Calculated properties

We ran HSE06 on a N atom occupying an O lattice site adjacent to an O-site vacancy in tetragonal SnO (remark: shallow levels aren't counted) and found that its maximum stable defect charge q is 1 e and its lowest stable charge state is -1 e.

We ran HSE06 on a C atom occupying an O lattice site adjacent to an O-site vacancy in monoclinic ZrO2 (P21/c) (remark: C_O–v_O(+8) is lower with its parts further apart; the host may rearrange around C_O–v_O(+8); C_O–v_O(+8) may not be converged; shallow levels aren't counted) and found that its maximum stable defect charge q is 8 e.

We ran HSE06 on Al on Ti's site next to interstitial H in anatase TiO2 (I41/amd) (remark: shallow levels aren't counted) and found that its maximum stable defect charge q is 1 e and its lowest stable charge state is 0 e.

When an Y atom occupying a Zr lattice site in Hf1 O4 Zr1 (Pc) (an ordered alloy) is calculated with HSE06 (remark: the host may rearrange around Y_Zr(+1); shallow levels aren't counted), the maximum stable defect charge q is 1 e.

When a H interstitial defect in 2H-WS2 is calculated with HSE06 (remark: shallow levels aren't counted), the maximum stable defect charge q is 1 e and the lowest stable charge state is -1 e.

When a Ca atom occupying a Ga lattice site adjacent to a Ti atom occupying a Ga lattice site in β-Ga2O3 is calculated with HSE06 (remark: shallow levels aren't counted), the maximum stable defect charge q is 1 e and the lowest stable charge state is 0 e.

When a N atom occupying an O lattice site in hexagonal GeO2 is calculated with HSE06 (remark: the host may rearrange around N_O(+2); shallow levels aren't counted), the maximum stable defect charge q is 2 e.

We ran HSE06 on N at a substitutional site adjacent to Zn at a substitutional site in Si (remark: shallow levels aren't counted) and found that its maximum stable defect charge q is 0 e and its lowest stable charge state is -1 e.

When Ta on Hf's site in HfO2 (Pca21) is calculated with HSE06 (remark: shallow levels aren't counted), the maximum stable defect charge q is 1 e.

We ran HSE06 on B on C's site next to a vacancy of Si in 3C-SiC (F-43m) (remark: B_C–v_Si(+1) can rearrange into a lower defect; shallow levels aren't counted) and found that its maximum stable defect charge q is 1 e.

We ran HSE06 on an Al atom occupying a Si lattice site adjacent to a H interstitial defect in alpha-quartz SiO2 (remark: shallow levels aren't counted) and found that its maximum stable defect charge q is 1 e.

We ran HSE06 on a Ti atom occupying an Al lattice site adjacent to a H interstitial defect in Al1 N1 (remark: shallow levels aren't counted) and found that its maximum stable defect charge q is 2 e and its lowest stable charge state is -2 e.